We ran r2SCAN on CuNbO3F [P-1] and found that its elastic shear modulus is 51 GPa and its elastic modulus (E) is 133 GPa.

When Nb$_3$Au$_2$ [I4/mmm, no. 139] is calculated with r2SCAN, the ΔH$_f$ is -0.2 eV atom⁻¹.

We ran AFQMC on cohesion (with the RPA's size correction) on BaPb$_2$Cl$_6$ [P-31m, no. 162] and found that its AFQMC atomization energy per atom is 3.684 eV atom⁻¹ and its proportion of the cohesion energy arising from correlation effects is 31 %.

When Ba$_3$ZnSi$_3$ [Imm2, no. 44] is calculated with r2SCAN, the net magnetization is 0.0 Bohr magnetons per atom.

We ran AFQMC on cohesion (against r2SCAN+rVV10) on Na$_2$CaI$_4$ [Cmmm, no. 65] and found that its AFQMC correction to the cohesive energy is -0.03 eV atom⁻¹.

We ran r2SCAN on BaV$_3$O$_8$ [Cm, no. 8] and found that its crystallographic density D$_x$ is 4.50 g/cm³, its formation energy with respect to competing phases is 160 meV atom⁻¹ and its E$_{coh}$ is 5.88 eV atom⁻¹.

When Ca2Ni5Cu12 [R-3m] is calculated with r2SCAN, the net magnetization is 0.0 Bohr magnetons per atom.

We ran r2SCAN on Li2Pd6B [P4/mmm] and found that its elastic shear modulus is 38 GPa and its elastic modulus (E) is 105 GPa.

When Ti$_8$RhCu$_3$ [P4/mmm, no. 123] is calculated with r2SCAN, the crystallographic density D$_x$ is 6.13 g/cm³, the formation energy with respect to competing phases is 11 meV atom⁻¹, the E$_{coh}$ is 4.79 eV atom⁻¹ and the density of states at the Fermi level is 0.42 per eV per atom.

When Mg3SbN [Pm-3m] is calculated with r2SCAN, the elastic shear modulus is 68 GPa and the elastic modulus (E) is 162 GPa.

We ran r2SCAN on HfNb$_2$Mo [F-43m, no. 216] and found that its elastic shear modulus is 33 GPa and its elastic modulus (E) is 94 GPa.

We ran HSE06 on Na$_2$CoGaO$_4$ [P2$_1$, no. 4] and found that its ΔH$_f$ is -1.7 eV atom⁻¹.

When Pd$_7$Sn [Fm-3m, no. 225] is calculated with r2SCAN, the net magnetization is 0.0 Bohr magnetons per atom.

We ran r2SCAN on TlCuSe2 [I-42d] and found that its crystallographic density D$_x$ is 6.88 g/cm³, its formation energy with respect to competing phases is -1 meV atom⁻¹, its E$_{coh}$ is 3.06 eV atom⁻¹ and its density of states at the Fermi level is 0.03 per eV per atom. In the lab, it shows a density of 7.11 g/cm³ (chalcopyrite, low-temperature form).

We ran r2SCAN on the (13-41) surface of Ti6GeN [R-3m] and found that its workfunction is 3.6 eV.

We ran r2SCAN on CaCu$_4$In [F-43m, no. 216] and found that its mean atomic volume is 15 Å³ per atom.

When Y$_4$RuGa$_{12}$ [Im-3m, no. 229] is calculated with r2SCAN, the mean atomic volume is 19 Å³ per atom.

We ran revTPSS on CaIn$_3$ [Pm-3m, no. 221] and found that its net magnetization is 0.0 Bohr magnetons per atom.

When CuGaSnS$_4$ [Imma, no. 74] is calculated with the RPA on formation and cohesion (on r2SCAN's orbitals), the cohesive energy in the random-phase approximation is 3.50 eV atom⁻¹.

When orthorhombic BeSiN$_2$ [Pna2$_1$, no. 33] (temperature: 2400) is calculated with PET-MAD, the CTE anisotropy Δα (max − min over a, b and c) between 300 K and 2400 K, from MD using a universal MLIP is 1.4 ppm/°C.

When LiMgPtGe [F-43m, no. 216] is calculated with r2SCAN, the elastic shear modulus is 41 GPa and the elastic modulus (E) is 109 GPa.

We ran r2SCAN on Pr$_5$Fe$_2$B$_6$ [R-3m, no. 166] and found that its incompressibility is 64 GPa.

We ran r2SCAN+DMFT at 600 K on Ti$_6$ON$_2$ [P-31m, no. 162] and found that its spectral weight on magnetic ions normalised to the total at the poorer edge of the DMFT energy gap, assigned 0 if there is no gap or a broad band sets it is 0.00 %.

We ran r2SCAN on Ti10CoAs5 [I422] and found that its incompressibility is 148 GPa.